RPBE ΔSCF on r²SCAN+rVV10 geometries gives a C atom (in C14H17Ru; bonded to H, 2 C and Ru, and to Ru of the surface) of the adsorbed product of the step Ru(EtCp)2 → C14H17Ru* + H* (Ru(EtCp)2 dissociates at a C-H bond of an ethyl's CH3) on Ru(0001), with a quarter layer of O in hcp hollows (2×2) (coverage 0.99 per nm²) (remark: not checked against measurements; the product may have lower forms) a core-level C 1s binding-energy shift (relative to C bonded to H, 2 C and Ru in gaseous Ru(EtCp)2, 1.43, 1.43 and 2.18 Å from its heavy neighbours, after adding the adsorbate-free surface's work function) of -0.20 eV.
HSE06 ΔSCF on r²SCAN+rVV10 geometries gives a C atom (in a molecule with no bond to the surface; bonded to H, 2 C and Zr; one of 5 alike) of intact adsorbed ZrCp(NMe2)3 on amorphous SiO₂ with 4.1 OH groups/nm² (coverage 0.69 per nm²) (remark: not checked against measurements; one small patch, and a learned potential made the glass; the surface is metastable, as it has a lower form; at best metastable, as a reacted form is lower) a core-level C 1s binding-energy shift (relative to C bonded to H, 2 C and Zr in gaseous ZrCp(NMe2)3) of 0.69 eV.
r²SCAN ΔSCF on r²SCAN+rVV10 geometries gives a C atom (bonded to 3 H and C; C-C 1.50 Å) of intact adsorbed acetone on clean Mo(110) surface (coverage 0.89 per nm²) (remark: not checked against measurements) a core-level C 1s binding-energy shift (relative to C bonded to 3 H and C in gaseous acetone, after adding the adsorbate-free surface's work function) of -1.81 eV, an initial-state part of the C 1s shift (relative to C bonded to 3 H and C in gaseous acetone, after adding the adsorbate-free surface's work function) of 1.03 eV and a final-state (screening) part of the C 1s shift (relative to C bonded to 3 H and C in gaseous acetone, after adding the adsorbate-free surface's work function) of -2.84 eV.
HSE06 ΔSCF on r²SCAN+rVV10 geometries predicts that a C atom (bonded to 3 H and N; one of 4 alike) of intact adsorbed SiMe2(NMe2)2 on fluorinated monoclinic HfO₂(1̄11) with a surface F density of 18.3 × 10¹⁴ cm⁻² (coverage 0.76 per nm²) (remark: not checked against measurements; the surface is metastable, as it has a lower form; a bond of the surface opens) has a core-level C 1s binding-energy shift (relative to C bonded to 3 H and N in gaseous SiMe2(NMe2)2) of 1.92 eV.
PBEsol ΔSCF on r²SCAN+rVV10 geometries gives a C atom (bonded to H and 2 C; C-C 1.40 to 1.41 Å; one of 2 alike) of intact adsorbed ZrCp(NMe2)3 on bare α-Al2O3(0001) (coverage 0.73 per nm²) (remark: not checked against measurements; partly dissociated, with a bond stretched by over 18%; at best metastable, as a reacted form is lower) a core-level C 1s binding-energy shift (relative to C bonded to H, 2 C and Zr in gaseous ZrCp(NMe2)3) of -0.44 eV.
HSE06 ΔSCF on r²SCAN+rVV10 geometries predicts that a C atom (in C3H6O2; bonded to 3 H and C) of reacted EtCOOH (inserted into a surface Si-Si bond) on Si(100)-2×1 surface saturated with H–Si–Si–OH dimers, all oriented the same way within a row (coverage 0.85 per nm²) (remark: not checked against measurements; other products may be lower) has a core-level C 1s binding-energy shift (relative to C bonded to 3 H and C in gaseous EtCOOH) of -1.63 eV.
r²SCAN ΔSCF on r²SCAN+rVV10 geometries predicts that a C atom (bonded to 3 H and O) of intact adsorbed SiMe3(OMe) on Ir(111)-(2×2)-O (θ = 1/4, fcc sites) (coverage 0.98 per nm²) (remark: not checked against measurements; a bond of the surface opens) has a core-level C 1s binding-energy shift (relative to C bonded to 3 H and O in gaseous SiMe3(OMe), after adding the adsorbate-free surface's work function) of -0.84 eV, an initial-state part of the C 1s shift (relative to C bonded to 3 H and O in gaseous SiMe3(OMe), after adding the adsorbate-free surface's work function) of 1.55 eV and a final-state (screening) part of the C 1s shift (relative to C bonded to 3 H and O in gaseous SiMe3(OMe), after adding the adsorbate-free surface's work function) of -2.39 eV.
r²SCAN ΔSCF gives a carbon–phosphorus defect pair (CSi–PSi) in 4H-SiC (4H polytype, charge +1, on the Si site with 4 C at 1.88 to 1.89 Å, atom: C with 4 C at 1.66 to 1.72 Å, part of the defect) (remark: such values missed their lab check) a core-level C 1s binding-energy shift (relative to the mean over C's sites in the perfect crystal) of 3.90 eV, an initial-state part of the C 1s shift (relative to the mean over C's sites in the perfect crystal) of 4.11 eV and a final-state (screening) part of the C 1s shift (relative to the mean over C's sites in the perfect crystal) of -0.21 eV.
RPBE ΔSCF on r²SCAN+rVV10 geometries gives a C atom (bonded to 2 H and 2 C; one of 2 alike) of intact adsorbed BuSH on Si-terminated bare CoSi₂(111) surface (outermost trilayer Si-Co-Si) (coverage 0.91 per nm²) (remark: not checked against measurements; the hole is probably overscreened in this small cell) a core-level C 1s binding-energy shift (relative to C bonded to 2 H and 2 C in gaseous BuSH, 1.52 and 1.53 Å from its heavy neighbours, after adding the adsorbate-free surface's work function) of -0.76 eV.
PBEsol ΔSCF on r²SCAN+rVV10 geometries predicts that a C atom (bonded to 3 H and N; one of 3 alike) of intact adsorbed NMe3 on pristine NiAl(110) (coverage 1.08 per nm²) (remark: not checked against measurements; the hole is probably overscreened in this small cell) has a core-level C 1s binding-energy shift (relative to C bonded to 3 H and N in gaseous NMe3, after adding the adsorbate-free surface's work function) of -0.53 eV.